DFT results

- C2NTi6 in P42/mnm: r²SCAN net moment 0.00 μB/atom
- As2FeV in P21/m: r²SCAN net moment 0.00 μB/atom